MgCdZnS₃ in #160, +2% strain along [112̄0], no Poisson relaxation
functional: r²SCAN
frequency of the lowest Γ-point optical mode (negative values denote imaginary frequencies): 46.20 cm⁻¹
⟨ε_∞⟩: 4.817
directionally averaged long-wavelength refractive index: 2.195

Sc₃Ga in #221
functional: HSE
frequency of the lowest Γ-point optical mode (negative values denote imaginary frequencies): 136.9 cm⁻¹

CdZn2STe2 in I-4m2, +1.5% uniaxial strain along [001]
functional: r²SCAN
frequency of the lowest Γ-point optical mode (negative values denote imaginary frequencies): 39.42 cm⁻¹

Ti₂NbSi₂ in #127
functional: GGA-PBEsol
frequency of the lowest Γ-point optical mode (negative values denote imaginary frequencies): 119.0 cm⁻¹
phonon-limited basal-plane resistivity at 300 K: 18.55 μΩ cm
ρ_ph(300 K) along c: 12.47 μΩ cm
electron-phonon coupling parameter: 0.193
mean free path of electrons at 300 K: 10.92 nm

LuGaAl₂O₆ in #160
functional: GGA-PBEsol
frequency of the lowest Γ-point optical mode (negative values denote imaginary frequencies): 87.03 cm⁻¹
⟨ε_∞⟩: 3.955
directionally averaged long-wavelength refractive index: 1.989
refractive index difference n_e − n_o: -0.044

MgZn3O4 in P-4m2
functional: vdW-DF2
frequency of the lowest Γ-point optical mode (negative values denote imaginary frequencies): 107.9 cm⁻¹

ordered Hg₀.₇₅Zn₀.₂₅Te in #121
functional: r²SCAN
frequency of the lowest Γ-point optical mode (negative values denote imaginary frequencies): 20.29 cm⁻¹

Ga₅AlP₄Sb₂ in #25, +0.75% equibiaxial strain in (001)
functional: GGA-PBEsol
frequency of the lowest Γ-point optical mode (negative values denote imaginary frequencies): 49.50 cm⁻¹

HfPd3 in Pm-3m
functional: PET-OMat-S (machine-learned potential)
frequency of the lowest Γ-point optical mode (negative values denote imaginary frequencies): 109.4 cm⁻¹

ordered Cd₀.₂₅Zn₀.₇₅S₀.₇₅Se₀.₂₅ in #160, under +4.5% shear between [0001] and [112̄0]
functional: r²SCAN
frequency of the lowest Γ-point optical mode (negative values denote imaginary frequencies): 40.30 cm⁻¹

CdZn3Te4 in P3m1
functional: GGA-PBEsol
frequency of the lowest Γ-point optical mode (negative values denote imaginary frequencies): 28.11 cm⁻¹
mean κ_lat (T = 300 K): 5.799 W/(m K)
lattice thermal conductivity perpendicular to the c axis at 300 K: 6.277 W/(m K)
c-axis lattice thermal conductivity at 300 K: 4.844 W/(m K)
average lattice thermal conductivity of the isotopically pure crystal at 300 K: 5.945 W/(m K)

Y₂Ag₂Ga in #65
functional: MACE-MPA-0 (machine-learned potential)
frequency of the lowest Γ-point optical mode (negative values denote imaginary frequencies): 60.01 cm⁻¹

BeAg₂TiSe₄ in #82
functional: SevenNet-0 (machine-learned potential)
frequency of the lowest Γ-point optical mode (negative values denote imaginary frequencies): 20.89 cm⁻¹

TiTaCr₄ in #216
functional: HSE
frequency of the lowest Γ-point optical mode (negative values denote imaginary frequencies): 185.1 cm⁻¹

ordered Mg₀.₅Cd₀.₂₅Hg₀.₂₅Te in #156, -2% equibiaxial strain in (0001)
functional: HSE
frequency of the lowest Γ-point optical mode (negative values denote imaginary frequencies): 22.73 cm⁻¹

Pb6S5Te in C2/m
functional: GGA-PBEsol
frequency of the lowest Γ-point optical mode (negative values denote imaginary frequencies): 16.50 cm⁻¹

Bi2WO6 in Aea2, -2.25% uniaxial strain along [010], other dimensions held
functional: r²SCAN
frequency of the lowest Γ-point optical mode (negative values denote imaginary frequencies): -50.75 cm⁻¹
⟨ε_∞⟩: 5.738
directionally averaged long-wavelength refractive index: 2.395

delafossite AgInO₂, -3% strain along [112̄0], no Poisson relaxation
functional: PET-OMat-S+D3(BJ) (machine-learned potential)
frequency of the lowest Γ-point optical mode (negative values denote imaginary frequencies): 74.42 cm⁻¹

ordered Hf₀.₅Zr₀.₅VGe in #107
functional: HISS
frequency of the lowest Γ-point optical mode (negative values denote imaginary frequencies): 117.9 cm⁻¹

In₄P₃Bi in #215
functional: r²SCAN
frequency of the lowest Γ-point optical mode (negative values denote imaginary frequencies): 47.61 cm⁻¹
mean κ_lat (T = 300 K): 10.15 W/(m K)
average lattice thermal conductivity of the isotopically pure crystal at 300 K: 10.17 W/(m K)

Co₂N in #58, under +5.4% shear between [010] and [100]
functional: r²SCAN
frequency of the lowest Γ-point optical mode (negative values denote imaginary frequencies): 120.6 cm⁻¹

SrTiF₆ in #166
functional: r²SCAN
frequency of the lowest Γ-point optical mode (negative values denote imaginary frequencies): -48.05 cm⁻¹
⟨ε_∞⟩: 2.518
directionally averaged long-wavelength refractive index: 1.587
refractive index difference n_e − n_o: 0.041

CaO2 in Immm
functional: HSE
frequency of the lowest Γ-point optical mode (negative values denote imaginary frequencies): 227.9 cm⁻¹

paramontroseite VO2 in Pnma, +3.6% shear strain between [001] and [100]
functional: PET-OMat-S (machine-learned potential)
remark: doubtful: it relaxed to a cell whose proportions differ from the given one's by over 8%
frequency of the lowest Γ-point optical mode (negative values denote imaginary frequencies): 70.53 cm⁻¹